DFT results

Calculations on Cd3SbBr3 [Pm-3m] with HSE12s yield a computed band gap Eg of 0.0 eV.
With SCAN0, we obtain for Zn2SnSiAs4 [I-4] a computed band gap Eg of 2.3 eV.
Measurements on unstrained Li3GaN2 (Ia-3) find an optical gap of 4.15 eV (optical absorbance). With DD-RSH-CAM+SOC, we obtain for lithium gallium nitride (Li3GaN2) [Ia-3] (biaxially strained by -3% in the (110) plane, cell otherwise fixed) a computed band gap Eg of 4.6 eV.
With r²SCANh, we obtain for OsTlBr6 [R-3m] a computed band gap Eg of 1.4 eV.
Calculations on ZrTiTa2Nb4Ge4 [Pmm2] with SOGGA yield a computed band gap Eg of 0.0 eV.
With DFT-HSE06, we obtain for Ba4Au2BiP [Pmmm] (shear strain of +1.12% between the [001] and [010] directions) a computed band gap Eg of 0.4 eV.
With DFT-HSE06, we obtain for ScNiO3 [Pnma] (ferromagnetic (001) sheets with alternating magnetization) a computed band gap Eg of 1.6 eV.
Calculations on Cs2NiBi2 [Cmcm] with r²SCANh yield a computed band gap Eg of 0.9 eV.
With DFT-r2SCAN, we obtain for Ce2HfO6 [P-3m1] (uniaxial strain ε = -3% along [0001]) a computed band gap Eg of 1.9 eV.
With DFT-HSE06, we obtain for lutetium oxyfluoride (LuOF) [R-3m] a computed band gap Eg of 7.0 eV.
With DFT-HSE06, we obtain for In4AlP3SbAs [Cc] (P1 order with 100% unlike pairs) a computed band gap Eg of 1.2 eV.
With GW (G0W0@r²SCAN), we obtain for Cs2SrSnGeS4 [Cm] a computed band gap Eg of 2.0 eV.
Calculations on Sr7Bi3O2 [I4/mmm] with DFT-PBEsol yield a computed band gap Eg of 0.0 eV.
With optB88-vdW, we obtain for Te3As4 [R-3m] (biaxial ε∥ = +2.4%, (0001) plane) a computed band gap Eg of 0.0 eV.
With DFT-PBEsol, we obtain for Co3Pt5 [P4/mmm] a computed band gap Eg of 0.0 eV.
With DFT-r2SCAN, we obtain for Ba4Hf3O10 [I4/mmm] a computed band gap Eg of 4.2 eV.